DFT results

## thortveitite-type yttrium disilicate, +1.5% biaxial strain in (100), no Poisson relaxation
DFT (PBEsol) results
lowest optical phonon frequency at Γ (imaginary shown as negative): 113.6 1/cm
mean clamped-ion dielectric constant: 3.272
direction-averaged n(0): 1.809
lab value: unstrained Y2Si2O7 (phase not stated): refractive index 1.738 (at 589 nm, middle principal value)

## NH4At (Imm2)
PET-MAD-S 1.6 (machine-learned potential) results
lowest optical phonon frequency at Γ (imaginary shown as negative): -83.24 1/cm